## GaInTe2(101) surface (I4/mcm), film 13.0 angstroms in thickness
GGA-PBEsol results
mean distance to the nearest neighbour: 2.749 Å
distance between the film's outermost nuclei: 11.61 Å
shortest distance between two atoms: 2.488 Å

## HgCs4P2(11-20) surface (R-3m), film 6.1 angstroms in thickness
r²SCAN results
ionization potential: 1.52 eV